Calculated properties

With r²SCAN+rVV10, we obtain for AcBaCsCl6 (P-31c, trigonal) a volume per atom of 40.2 A^3/atom.